YGaSn (P3m1); r²SCAN; worst-axis ρ_0λ 159 ×10⁻¹⁶ Ω m²
RuRh2Al8 (Immm); r²SCAN; worst-axis ρ_0λ 29.0 ×10⁻¹⁶ Ω m²
Sn3SbAs2 (Fmm2); r2SCAN+rVV10; worst-axis ρ_0λ 57.6 ×10⁻¹⁶ Ω m²
YNiSn3 (Pbcm); r²SCAN; worst-axis ρ_0λ 37.0 ×10⁻¹⁶ Ω m²
Sr3Au4Al7 (C2/m); r²SCAN; worst-axis ρ_0λ 48.4 ×10⁻¹⁶ Ω m²
BaAuSn2 (C2/c); r²SCAN; worst-axis ρ_0λ 38.0 ×10⁻¹⁶ Ω m²
La2RuPN (P4/nmm); r²SCAN; worst-axis ρ_0λ 26.0 ×10⁻¹⁶ Ω m²
Y3NbFe8 (R3m); r²SCAN; worst-axis ρ_0λ 38.3 ×10⁻¹⁶ Ω m²; transport spin polarization 57 %
CaAu2Ga5 (C2/m); r²SCAN; worst-axis ρ_0λ 16.2 ×10⁻¹⁶ Ω m²
SrLaTe2 (P-3m1); r2SCAN+rVV10; worst-axis ρ_0λ 935 ×10⁻¹⁶ Ω m²
PdAu5Zn6 (Cmmm); r²SCAN; worst-axis ρ_0λ 9.68 ×10⁻¹⁶ Ω m²
Rb3NpV2Se6 (C2/m); r2SCAN+rVV10; worst-axis ρ_0λ 300 ×10⁻¹⁶ Ω m²; transport spin polarization 100 %
β′-TaRu; r²SCAN; worst-axis ρ_0λ 6.90 ×10⁻¹⁶ Ω m²
La6ZnSe5 (C2/m); r2SCAN+rVV10; worst-axis ρ_0λ 32.3 ×10⁻¹⁶ Ω m²
Ta6RhPt5 (Immm); r²SCAN; worst-axis ρ_0λ 9.83 ×10⁻¹⁶ Ω m²
Ni4CuGe (C2/m); r²SCAN; worst-axis ρ_0λ 9.28 ×10⁻¹⁶ Ω m²
Sc3Cu2Zn3 (P-62m); r²SCAN; worst-axis ρ_0λ 28.8 ×10⁻¹⁶ Ω m²
Cr2RhN (P-6m2); r²SCAN; worst-axis ρ_0λ 15.6 ×10⁻¹⁶ Ω m²
Y3PtAl3 (C2/m); r²SCAN; worst-axis ρ_0λ 56.2 ×10⁻¹⁶ Ω m²
Ti4Fe2Si5 (Ibam); r²SCAN; worst-axis ρ_0λ 67.0 ×10⁻¹⁶ Ω m²
Rh3Ir2Pt (P4/mmm); r²SCAN; worst-axis ρ_0λ 5.82 ×10⁻¹⁶ Ω m²
SrVP (P4/nmm); r2SCAN+rVV10; worst-axis ρ_0λ 212 ×10⁻¹⁶ Ω m²
CuPSe (Pnma); r²SCAN; worst-axis ρ_0λ 108 ×10⁻¹⁶ Ω m²
1T-NbS2 (P-3m1); r2SCAN+rVV10; worst-axis ρ_0λ 51.1 ×10⁻¹⁶ Ω m²